Computed values

HCl-induced Si–Si bond scission in the silicon model cluster Si(SiH3)(OH)2–SiH3 in the aqueous phase, microsolvated by 3 additional H2O, c(preassociated etchant) = 1 mol/L, direct path without an adduct by B3LYP-D4/C-PCM (remark: this method missed its lab check) => free-energy increase ΔG at 25 °C between the two states identified by ωB97M-V as setting the barrier 120.9 kJ/mol
the reaction H2* → 2 H* on Ru(0001) precovered with 1.9 dmpd per nm², 1.59 nm² cell, dmpd: 2,4-dimethylpentadienyl by harmonic transition-state theory on optB88-vdW//rev-vdW-DF2 (remark: the same calculation in rev-vdW-DF2 missed its lab check on clean surfaces' barriers) => lg(k_rev/s⁻¹) at 300 °C, site-normalised, unit coverages 7.9, log10 of the reactive uptake coefficient at 300 °C, excluding site blocking by the layer -0.3
loss of one I atom from adsorbed MoOI4 to the surface, forming MoOI3* and I*, on Si-terminated Mo3Si(110) by harmonic transition-state theory on r2SCAN+rVV10//rev-vdW-DF2 (remark: the same calculation in rev-vdW-DF2 missed its lab check on barriers) => log₁₀ of the forward rate constant kf (s⁻¹) at 200 °C 9.9, log₁₀ of the forward rate constant kf (s⁻¹) at 300 °C 10.3, log₁₀ of the forward rate constant kf (s⁻¹) at 400 °C 10.6, lg(k_rev/s⁻¹) at 300 °C, site-normalised, unit coverages 0.7, log10 of the reactive sticking probability at 300 °C 0.0
clean (001) surface of germanium with 2×1 periodicity, reaction SiH3Cl(g) → SiH2Cl* + H* (dissociative adsorption) at neighbouring atoms of two dimers in one row (bare Ge and bare Ge), lateral cell area of 2.56 nm² by HSE06-D3(BJ)//r2SCAN+rVV10 (remark: not checked against measurements) => precursor-state adsorption energy before reaction (negative = bound) -0.54 eV, ΔE_rxn from the separated reactants to the product -1.43 eV
reaction Si(CH3)(OC(CH3)(CHC(CH3)(O)))* → acac* + SiCH3* on Cu(111), acac: acetylacetonate by rev-vdW-DF2 (remark: not checked against measurements) => energy of reaction with all species adsorbed separately 0.57 eV
gas-phase dissociation BH2(NHtBu) → BH(NHtBu) + H by ωB97M-V//ωB97X-D3(BJ) (remark: not checked against measurements) => 0 K bond dissociation energy 4.54 eV
the reaction CH2CHCHC* → CHCHCHC* + H* on Si-terminated C54-TiSi2(111) by optB88-vdW//rev-vdW-DF2 (remark: not checked against measurements; the surface itself rearranges) => energy of reaction with all species adsorbed separately 0.16 eV
organosilica glass (SiCOH) with Si:CH3 = 3:1 (model composition Si30C10O55H30), reaction Si-O + HCl → Si-Cl + H-O of one molecule with one Si-O bond, one bond chosen as representative, 1.62 Å long, coordination 4 O at the attacked Si and 2 Si at the leaving O, angle at that O 132° by r2SCAN on r2SCAN+rVV10 geometries (remark: the same calculation in r2SCAN+rVV10 missed its lab check on reaction energies; the glass is a bond-switching model) => energy change on reaction, starting from the free gas and the gas-free glass (negative when favoured) 0.85 eV
w-AlN with 50% Sc on the cation sublattice, ordered as complete columns parallel to c, unstrained single-domain Al24Sc24N48 supercell by r²SCAN => e31 piezoelectric coefficient -0.83 C/m², e15 piezoelectric coefficient -0.16 C/m², e31,f -3.94 C/m²
WOCl3(a) → WOCl2(a) + Cl(a) on the W(110) facet by harmonic transition-state theory on r2SCAN+rVV10//rev-vdW-DF2 (remark: the same calculation in rev-vdW-DF2 missed its lab check on barriers; further bonds break past the saddle) => log₁₀ of the forward rate constant kf (s⁻¹) at 200 °C 10.7, log₁₀ of the forward rate constant kf (s⁻¹) at 300 °C 11.1, log₁₀ of the forward rate constant kf (s⁻¹) at 400 °C 11.3, lg(k_rev/s⁻¹) at 300 °C, site-normalised, unit coverages 6.3
clean (100) surface of NiO, reaction Ni* + BCl3(g) → [1 B in Ni's place, with 1 Cl adsorbed]* + NiCl2(g) at a top Ni atom (originally bonded to 5 O), A = 1.38 nm² per surface cell by ωB97M-V//r2SCAN+rVV10 (remark: not checked against measurements) => reaction energy of the conversion 0.34 eV
aqueous conversion of [Ni(C2H7O7P2)(H2O)5]⁺ (octahedral, triplet, ligand bound by 1 phosphoryl O, protonated at alcohol O and phosphoryl O ×3) to [Ni(C2H7O7P2)(H2O)4]⁺ (octahedral, triplet, ligand bound by 2 phosphoryl O, protonated at alcohol O and phosphoryl O ×3), balanced by liquid water; ligand, in any protonation state: 1-hydroxyethane-1,1-diphosphonate by ωB97M-V/SMD//B3LYP-D4 with 12 explicit outer waters and a learned potential's vibrations (remark: not checked against measurements; unsure by about 10 kJ/mol) => standard Gibbs energy change (ΔG°, 25 °C) 11.0 kJ/mol
pair of neutral Ca and Os atoms in vacuum, lowest state found, E(AB) − E(A) − E(B) by scalar-relativistic ωB97M-V (remark: not checked against measurements) => potential energy of interaction with the atoms 0.7 Å apart 644.8 eV, potential energy of interaction with the atoms 0.8 Å apart 377.9 eV, potential energy of interaction with the atoms 0.9 Å apart 225.1 eV
amorphous In-Zn-O with In:Zn = 5:1, In atom (neighbours O at 2.10, 2.15, 2.18 and 2.19 Å; nearest metal In at 3.15 Å; 2.02 Å from the defect) with the most spin in its sphere at an O vacancy (charge +1; the missing O was bonded to 3 In; nearest metals In at 2.0 Å, In at 2.0 Å, In at 2.3 Å, Zn at 3.4 Å and Zn at 3.5 Å) by LAK on r2SCAN geometries (remark: a learned potential made the glass; it may ionize in a larger cell; this form is never the stable one in HSE06) => spin-up minus spin-down s-electron count in the atomic PAW sphere 0.100 electrons, p contribution to the atom's net spin in its projector augmented-wave (PAW) sphere 0.067 electrons, l = 2 spin population in the atom's PAW augmentation sphere 0.000 electrons
gaseous Al(NCO)2, name: bis(isocyanato)aluminium by ωB97M-V//ωB97X-D3(BJ) => Al 3s character of the orbital vacated on vertical ionization 49 %, Al 3p character of the orbital vacated on vertical ionization 24 %, N 2p character of the orbital vacated on vertical ionization 10 %, O 2p character of the orbital vacated on vertical ionization 5 %, N 2s character of the orbital vacated on vertical ionization 4 %, share of the vertical-ionization hole orbital not accounted for by the isolated atoms' occupied shells 5 %
polar o-HfO2 with 12.5% of the cations replaced by Ti, stress-free, one Hf28Ti4O64 SQS, monodomain, 1 = long axis, 3 = polarization direction with fluorite as the nonpolar reference by GGA-PBEsol (remark: not checked against measurements) => C44 85 GPa, C55 80 GPa, C66 126 GPa
SiClI2 + Br⁺ + 2e⁻ channel in the electron ionization of gas-phase SiClBrI2 by r2SCAN-D4//ωB97X-D3(BJ) (remark: not checked against measurements) => thermochemical onset at 0 K 15.38 eV
gas-phase reaction Pt(mmp)2 → Pt(mmp) + mmp, mmp: 1-methoxy-2-methyl-2-propoxo by a collision-limit estimate on r2SCAN-D4//PBE0-D3(BJ) (remark: not checked against measurements) => maximum possible log10 k∞ at 200 °C, k∞ in s⁻¹ -20.1, maximum possible log10 k∞ at 300 °C, k∞ in s⁻¹ -12.7, maximum possible log10 k∞ at 400 °C, k∞ in s⁻¹ -7.4
polar orthorhombic (Pca21) Hf0.5Zr0.5O2 with In on 6.25% of the cation sites and Ta on 6.25% of the cation sites, stress-free, one quasi-random Hf14Zr14In2Ta2O64 cell by GGA-PBEsol (remark: not checked against measurements) => B_VRH 206 GPa, shear modulus (Voigt–Reuss–Hill average) 104 GPa
gaseous RuOF3⁺, triplet, cation of: trifluorooxoruthenium by ωB97M-V//ωB97X-D3(BJ) (remark: the singlet is spin-contaminated, so the true gap is probably about twice this) => singlet–triplet electronic energy gap (ES − ET) 0.25 eV
the (10-16)[1-210] symmetric tilt grain boundary in hcp Os by GGA-PBEsol (remark: the same calculation in r2SCAN missed its lab check) => GB energy 2.213 J/m²
bare TiN(100), C atom (bonded to 2 H and 2 C; one of 2 alike) of intact adsorbed tricarbonyl(1,3-cyclohexadiene)ruthenium, coverage 0.86 per nm² by r2SCAN on r2SCAN+rVV10 geometries (remark: the hole is probably overscreened in this small cell; a charge-transfer final state, so the main line may lie higher) => Bader charge of C with the core hole (hole charge included) -1.07 e, ΔN_Bader of the adsorbate (core-hole state minus ground state, overestimates charge transfer) 0.63
methylated a-SiO2 representing SiOCH, with surface densities of 2.8 nm⁻² for Si-CH3 and 1.4 nm⁻² for OH, reaction O-H* + HfCl4 → O-HfCl3* + HCl at a full inhibitor layer of (dimethylamino)trimethylsilane (bound by SiMe3(NMe2) + H* → SiC3H9* + C2H7N; 0.7 per nm²), supercell area 1.45 nm², p_gas = 10 Pa by transition-state theory on r2SCAN+rVV10 (remark: not checked against measurements; one patch of a glass that a learned potential made; the slab may have a lower form; with estimated vibrations) => common logarithm of k_des in s⁻¹ for the volatile product at 250 °C 11.4, log10 of the reactive uptake coefficient at 250 °C -5.8
gas-phase reaction Fe(C6H6)(chd) → Fe(C6H6) + chd, chd: 1,3-cyclohexadiene by PBE0-D3(BJ) => shortest Fe-C bond to the ligand that leaves, measured in the reactant before dissociation 1.986 Å, maximum Fe-C distance to the leaving ligand in the reactant 2.039 Å, total bond order to the leaving ligand (Wiberg-Mayer analysis) 1.93, q_Bader(leaving ligand) in the reactant -0.49 e, electronic dissociation energy with fragments kept at their geometries in the reactant 406 kJ/mol